## Si(111), with one H on each top Si atom, etch step (*Si)SiBr3 + HBr(g) → *SiH + SiBr4(g) (HBr breaking the last Si-Si back bond; once the site has reacted with 2 HBr), 1.15 nm² cell
transition-state theory on r2SCAN+rVV10 results
remark: this method missed its lab check on barriers
log10 of the rate of crossing the barrier in s⁻¹ (from the gas at 1 Torr, per free site, 25 °C): -15.1
log10 of the rate of crossing the barrier in s⁻¹ (from the gas at 1 Torr, per free site, 250 °C): -7.2
log10 of the rate of crossing the barrier in s⁻¹ (from the gas at 1 Torr, per free site, 600 °C): -2.8
log10 of the rate constant of crossing the barrier in s⁻¹ (from the adsorbed state, 25 °C): -8.7
log10 of the rate constant of crossing the barrier in s⁻¹ (from the adsorbed state, 250 °C): 0.4

## H/Ge(110), reaction GeH3SiH3(g) + H* → SiH3* + GeH4(g) (exchange with a surface group; the two bonds swap partners) at a surface Ge atom, surface supercell of 1.36 nm²
transition-state theory on ωB97M-V//r2SCAN+rVV10 with a CCSD(T) cluster correction results
remark: not checked against measurements
log10 of the rate of crossing the barrier in s⁻¹ (from the gas at 1 Torr, per free site, 300 °C): -18.3
log10 of the rate of crossing the barrier in s⁻¹ (from the gas at 1 Torr, per free site, 400 °C): -15.2
log10 of the rate of crossing the barrier in s⁻¹ (from the gas at 1 Torr, per free site, 500 °C): -12.9
log10 of the rate constant of crossing the barrier in s⁻¹ (from the adsorbed state, 300 °C): -9.7
log10 of the rate constant of crossing the barrier in s⁻¹ (from the adsorbed state, 400 °C): -6.4
log10 of the rate constant of crossing the barrier in s⁻¹ (from the adsorbed state, 500 °C): -3.9